Simulation summary

CaLaSi₂ (space group Pmc2₁) by DFT (r2SCAN) (remark: metallic, and in good metals electrons carry most of the heat) => electronic heat conductivity λe at 300 K by the Wiedemann–Franz–Lorenz law 7.1 W m⁻¹ K⁻¹, Pugh's ratio B/G 1.47, longitudinal sound velocity 5.58 km s⁻¹, shear wave velocity 3.33 km s⁻¹, mean sound velocity vm 3.69 km s⁻¹, TD 377 K, minimum lattice thermal conductivity κ_min 0.80 W m⁻¹ K⁻¹
15R-BaMnO₃ by r²SCAN+U => Bader partial charge averaged over Ba sites 1.63 e, Bader partial charge averaged over Mn sites 1.93 e, Bader partial charge averaged over O sites -1.19 e
Na₂Zn₂O₃ (space group P4₃2₁2) by DFT (r2SCAN) => bulk elastic modulus 87 GPa
Nb₃CrMn₂ (space group P4/mmm) by DFT (r2SCAN) => cell volume per atom 14 Å³/atom
Ba₂Ga₃Al₅ (space group Ibam) by DFT (r2SCAN) => elastic stiffness constant C44 35.9 GPa, elastic stiffness constant C55 46.7 GPa, elastic stiffness constant C66 45.1 GPa
SrCu₂GeS₄ (space group Pmn2₁) by DFT (r2SCAN) => average Bader volume per Sr atom 19.8 Å³, average Bader volume per Cu atom 15.1 Å³, average Bader volume per Ge atom 13.1 Å³, average Bader volume per S atom 26.7 Å³
FrLiCu₂Cl₄ (space group I222) by r²SCAN+rVV10 => E_f -1.4 eV atom⁻¹
Sr2Cu4GaGe3 (space group P-4m2) by DFT (r2SCAN) => E_f -0.4 eV atom⁻¹
Ca₃Pd₂Sn₃ (space group C2/m), 119Sn Mössbauer spectrum by DFT (r2SCAN) => site-averaged isomer shift δIS (CaSnO₃ or SnO₂ reference) 2.03 mm/s
Y₂Al₃Ge₂ (space group C2/m) by DFT (r2SCAN) => elastic stiffness constant C11 179 GPa, elastic stiffness constant C12 50.6 GPa, elastic stiffness constant C13 29.8 GPa, elastic stiffness constant C22 155 GPa, elastic stiffness constant C23 60.7 GPa, elastic stiffness constant C33 150 GPa
CsBa2NpI8 (space group P2/m) by r²SCAN+U => local magnetic moment on Np 3.87 μ_B
Zr₄Co₄Ge₇ (space group I4/mmm) by DFT (r2SCAN) => average Bader volume per Zr atom 14.4 Å³, average Bader volume per Co atom 12.1 Å³, average Bader volume per Ge atom 17.3 Å³